rev-vdW-DF2 run on As4Se2S3 (space group C2/c), -3.6% uniaxial strain along [100] (remark: doubtful) finished: k at 589 nm = 1.677
HSEsol run on MgAl2O4 (space group R3m), -2.4% uniaxial strain along [11-20] finished: conduction-band effective mass = 0.43 mₑ
HSE06 run on TiMo2S2Se4 (space group P3m1), at 0.5 GPa finished: calculated E_gap = 0.0 eV
HSE06 run on chalcopyrite ZnSnP2 (space group I-42d), +2% biaxial strain in the (001) plane finished: calculated minimum direct band gap = 1.503 eV, median optical excitation energy = 4.952 eV, strain energy Es = 5.987 meV/atom, mean biaxial stress (tension positive) = 2.122 GPa [measured: unstrained ZnSnP2 (I-42d): band gap = 1.66 eV]
PBEsol+DMFT run on V4Fe5Al (space group P4/mmm) finished: calculated E_gap = 0.0 eV
r2SCAN run on orthorhombic hafnium zirconium nickel silicide Hf2ZrNi4Si4 (space group Immm, No. 71) finished: volume = 14 Å3/atom
AM05 run on tetragonal In4AsSb3 (space group I-42m, No. 121) finished: volume = 34 Å3/atom
EAM (force field) run on Ta6WMo (space group I4/mmm) finished: volume = 17 Å3/atom
r2SCAN+rVV10 run on triclinic C4H6O2S2 (space group P-1, No. 2), at 3 GPa finished: calculated E_gap = 2.5 eV
vdW-DF-cx run on trigonal NbWSe2Te2 (space group P3m1, No. 156), -0.5% biaxial strain in the (0001) plane (remark: doubtful: the average over energy may be far from the value at the Fermi level itself, and can even change the other way) finished: density of states within about 0.4 eV of the Fermi energy = 0.478 states/eV per atom
LC-ωPBE run on hexagonal aluminum oxide Al2O3 (space group P6_3/mmc, No. 194) finished: bulk modulus B = 242 GPa [measured: Al2O3 (trigonal, R-3c): bulk modulus = 253 GPa]
HSE06 run on NbPbAs (space group P4/nmm) finished: E_f = 0.2 eV/atom
HSE06 run on cubic yttrium carbide Y4C3 (space group I-43d, No. 220), at 4.5 GPa finished: calculated minimum direct band gap = 0.982 eV
LDA run on MnP-type NiGe finished: density of states within about 0.2 eV of the Fermi energy = 0.295 states/eV per atom
PBEsol run on orthorhombic intermetallic Pt4NiGa (space group Cmmm, No. 65), spins ferromagnetic finished: unit cell dimension a = 3.902 Å, cell parameter along the b axis = 11.12 Å, c = 3.874 Å, calculated density = 17.96 g/cc, average nearest-neighbour interatomic distance = 2.612 Å
HSE06 run on trigonal In4Al2N3As3 (space group P3m1, No. 156), on the lattice of In4Ga2N3As3 finished: density of states within about 0.4 eV of the Fermi energy = 0.080 states/eV per atom